C$_8$H$_{16}$Au$_2$N$_8$Pt [P-1] by r2SCAN+rVV10 -> minimum nitrogen–hydrogen bond distance d$_{min}$ 1.02 Å, minimum carbon–hydrogen bond distance d$_{min}$ 1.09 Å, minimum carbon–nitrogen bond distance d$_{min}$ 1.16 Å, minimum gold–carbon bond distance d$_{min}$ 1.97 Å, minimum platinum–nitrogen bond distance d$_{min}$ 2.05 Å
Na$_2$Ce$_2$NpS$_6$ [C2/m] by r2SCAN+rVV10 -> minimum neptunium–sulfur bond distance d$_{min}$ 2.69 Å, minimum cerium–sulfur bond distance d$_{min}$ 2.82 Å, minimum sodium–sulfur bond distance d$_{min}$ 2.91 Å
Ag$_3$(CO$_3$)$_2$ [P-1] by r2SCAN+rVV10 -> minimum carbon–oxygen bond distance d$_{min}$ 1.27 Å, minimum silver–oxygen bond distance d$_{min}$ 2.17 Å
Cu$_5$AgAu$_4$ [P4/mmm] by r2SCAN meta-GGA -> minimum copper–gold bond distance d$_{min}$ 2.68 Å, minimum copper–silver bond distance d$_{min}$ 2.69 Å
La4Bi2PSe [P2/m] by r2SCAN+rVV10 -> minimum lanthanum–phosphorus bond distance d$_{min}$ 3.05 Å, minimum lanthanum–selenium bond distance d$_{min}$ 3.12 Å, minimum lanthanum–bismuth bond distance d$_{min}$ 3.22 Å
FeTi$_4$Te$_8$ [C2/m] by r2SCAN+rVV10 -> minimum titanium–tellurium bond distance d$_{min}$ 2.73 Å, minimum iron–tellurium bond distance d$_{min}$ 2.74 Å
TiRhPdAl [I-4m2] by r2SCAN meta-GGA -> minimum rhodium–aluminum bond distance d$_{min}$ 2.68 Å, minimum titanium–palladium bond distance d$_{min}$ 2.68 Å, minimum titanium–rhodium bond distance d$_{min}$ 2.68 Å
Sr2Rh12Ge7 [P-6] by r2SCAN meta-GGA -> minimum rhodium–germanium bond distance d$_{min}$ 2.36 Å, minimum strontium–germanium bond distance d$_{min}$ 3.15 Å
TiNi$_2$Ir [P4/mmm] by r2SCAN meta-GGA -> minimum Ni–Ni interatomic distance 2.57 Å, minimum titanium–iridium bond distance d$_{min}$ 2.57 Å
La₂Pt₆ZnB [R3̄m] by r2SCAN meta-GGA -> minimum platinum–boron bond distance d$_{min}$ 2.11 Å, minimum platinum–zinc bond distance d$_{min}$ 2.58 Å, minimum lanthanum–platinum bond distance d$_{min}$ 3.05 Å
MgZrMn2Ge2 [P4mm] by r2SCAN meta-GGA -> minimum manganese–germanium bond distance d$_{min}$ 2.58 Å, minimum magnesium–germanium bond distance d$_{min}$ 2.76 Å, minimum zirconium–germanium bond distance d$_{min}$ 2.78 Å
C$_{20}$H$_{15}$FN$_2$O$_2$ [P-1] by r2SCAN+rVV10 -> minimum carbon–hydrogen bond distance d$_{min}$ 1.08 Å, minimum carbon–nitrogen bond distance d$_{min}$ 1.29 Å, minimum carbon–fluorine bond distance d$_{min}$ 1.35 Å, minimum carbon–oxygen bond distance d$_{min}$ 1.35 Å, minimum C–C interatomic distance 1.37 Å